* CrPt2Sn4 (No. 166): r2SCAN mean interband ε2 from 800 to 2500 nm 32
* SrPd2Bi2 (No. 11): r²SCAN+rVV10 energy of formation -0.6 eV per atom
* Na6MnTe4 (No. 186): r²SCAN+rVV10 electrons per atom (filled shells, Mn 3d) 5.4, band centre from the valence band top (filled shells, Mn 3d) -2.74 eV, electrons per atom (filled shells, Te 5s) 1.8, band centre from the valence band top (filled shells, Te 5s) -10.04 eV, electrons per atom (filled shells, Te 5p) 5.2, band centre from the valence band top (filled shells, Te 5p) -1.52 eV
* Sc4Ru3Ag (No. 123): r2SCAN mean Bader basin volume (Sc) 10.4 Å³, mean Bader basin volume (Ru) 24.0 Å³, mean Bader basin volume (Ag) 22.4 Å³
* Cs4Ge3Br10 (No. 139): r²SCAN+rVV10 shifted to the HSE06 gap refractive index at long wavelengths 2.40, electronic permittivity 5.75, refractive index at 589 nm 2.66, birefringence at long wavelengths 0.249, birefringence at 589 nm 0.195, onset of direct absorption at 1 per μm 1.26 eV
* Pb2AsAt (R-3m): r²SCAN+rVV10 sunlight absorbed by an opaque piece 48 %, daylight through a 10 nm film 12 %, width of hyperbolic range 0.00 eV, mean interband ε2 from 800 to 2500 nm 6.7
* C10H16ClNO4 (No. 11): r²SCAN+rVV10 shifted to the HSE06 gap refractive index at long wavelengths 1.67, electronic permittivity 2.78, refractive index at 589 nm 1.69, birefringence at long wavelengths 0.174, birefringence at 589 nm 0.196, Abbe number 36
* V2MnIr2CuGa2 (No. 115): r2SCAN field gradient Vzz (Ga) 1.88 ×10²¹ V/m², field gradient's asymmetry (Ga) 0.80, quadrupole coupling size (Ga) 7.79 MHz, highest NQR line (Ga) 4.29 MHz